Computed values

When Cs$_{2}$AgClF$_{8}$ [Immm] is calculated with r2SCAN, the avg. Bader charge (Cs) is 0.95 e, the avg. Bader charge (Ag) is 1.50 e, the avg. Bader charge (Cl) is 1.23 e and the avg. Bader charge (F) is -0.58 e.